First-principles data

According to ωB97M-V without VV10//ωB97X-D3(BJ), gaseous Ni(CO)2(CNMe) (name: dicarbonyl(methyl isocyanide)nickel) has a μ of 5.79 D.
According to ωB97M-V//ωB97X-D3(BJ), the gas-phase dissociative ionization e⁻ + MgCpBr → MgCp + Br⁺ + 2 e⁻ (remark: not checked against measurements) has a thermodynamic threshold (T = 0 K) of 16.01 eV.